DFT results

crystal	space group	theory	result
Cs3Ge2Cl7	I4/mmm, #139	r2SCAN+rVV10	Vzz(Ge) -0.197 ×10²¹ V/m²; electric field gradient asymmetry η at the germanium nucleus 0.00; magnitude of CQ(Ge) 0.933 MHz; max. NQR freq. (Ge) 0.156 MHz
PtZnIn	P-62m, #189	r2SCAN	Vzz(Zn) -3.20 ×10²¹ V/m²; electric field gradient asymmetry η at the zinc nucleus 0.19; magnitude of CQ(Zn) 9.44 MHz; max. NQR freq. (Zn) 2.81 MHz; Vzz(In) 1.23 ×10²¹ V/m²; electric field gradient asymmetry η at the indium nucleus 0.89